First-principles data

Crystal & Symmetry & Case & Method & Remark & Result \\
\hline
monoclinic ZrO2 & P21/c & Al on Zr's site next to Ge on Zr's site & HSE06 & the host may rearrange around Al_Zr–Ge_Zr(+2); shallow levels aren't counted & highest stable charge 2 e \\
MgCd7O8 & P3m1 & interstitial Cd & r2SCAN with HSE06 band edges & further charges may be stable & transition level above valence band (+2/+1) 1.38 eV; transition level below conduction band (+2/+1) 0.08 eV; transition level above valence band (+1/0) 1.44 eV; transition level below conduction band (+1/0) 0.02 eV \\
TcSbO$_2$F$_8$ (1 0 -1) surface & P2$_1$/c & outermost layer O (out of OF$_2$), subsurface O, F (out of OF$_2$), Tc (out of TcF), 2 F, F, 2 F, F (out of TcF), OF (out of OF$_2$), Sb, O, Sb, 2 F (out of OF$_2$) and TcF, from the bulk band edges & r2SCAN+rVV10 & - & ionization energy 9.37 eV \\
SnCuLa$_3$S$_7$ & P6$_3$ & neutral $\mathrm{V_{S}}$ center, Wyckoff 6c, x = 0.09, y = 0.57, z = 0.26, sulfur-rich & r2SCAN & - & unrelaxed formation energy 2.48 eV; change of net moment 0.0 μB \\
Rb7Au5O2 & Immm & (101) surface, ending in half a plane of Rb over Au, from the bulk band edges & HSE06 & - & electron affinity 1.49 eV \\
y-YPS & - & $\mathrm{Al_{Si}}$ center, Wyckoff 2e, fractional coordinates (0.15, 0.25, 0.57), defect formation energy minimized over allowed chemical potentials & r2SCAN with HSE06 band edges & further charges may be stable & formation energy with Fermi level at valence band top (charge +1) 2.67 eV; formation energy with Fermi level at valence band top (charge 0) 2.02 eV; formation energy with Fermi level at valence band top (charge -1) 3.64 eV \\
Zr$_3$MgN$_4$ (0 0 1) surface & I4/mmm & outermost layer MgZrN$_2$, subsurface Zr$_2$N$_2$ and, on the other side, outermost layer Zr$_2$N$_2$, subsurface MgZrN$_2$ & r2SCAN & - & mean surface energy 1.46 J/m²; mean tensile surface stress averaged over directions 3.2 N/m \\
F6InSc & R-3 & (10-14) facet, outermost layer 2 F, subsurface ScInF2, from the bulk band edges & HSE06 & - & ionization energy 12.98 eV \\